## cubic Fe3In in Fm-3m, #225
GGA-PBEsol results
volume: 13.1 Å³/atom

## monoclinic C8H6Te2 in P2_1/c, #14
r²SCAN+D3(BJ) results
volume: 13.4 Å³/atom

## FeCo4Cu3 in Pmmm, +2% biaxial strain in the (100) plane
PET-OMat-S (machine-learned potential) results
volume: 11.5 Å³/atom

## tetragonal WMo2Ni2 in I4mm, #107
GGA-PBEsol results
volume: 13.4 Å³/atom

## orthorhombic Pt2Ni3 in Immm, #71
PET-OMat-S (machine-learned potential) results
volume: 12.9 Å³/atom

## Ga5As2Sb3 in I-4m2
HSE results
volume: 26.4 Å³/atom

## orthorhombic In3AlSn4 in Cmmm, #65
r²SCAN results
volume: 25.8 Å³/atom

## trigonal NiRh2Al3 in P-3m1, #164
r²SCAN results
volume: 12.8 Å³/atom

## Pt8Sn in I4/mmm, +1.6% biaxial strain in the (110) plane
GGA-PBEsol results
volume: 15.6 Å³/atom

## cubic PbTe2 in Pa-3, #205
GGA-PBEsol results
volume: 37.0 Å³/atom

## hexagonal Lu3CuGeS7 in P6_3, #173, external pressure of 5 GPa
HSE results
volume: 18.4 Å³/atom

## orthorhombic Hg5Se3Te2 in Imm2, #44, external pressure of 4 GPa
Stillinger-Weber (force field) results
volume: 28.1 Å³/atom